Q: What does r²SCAN give for the (100) orthorhombic perovskite CaVO₃ surface?
A: The surface energy is 1.05 J m⁻².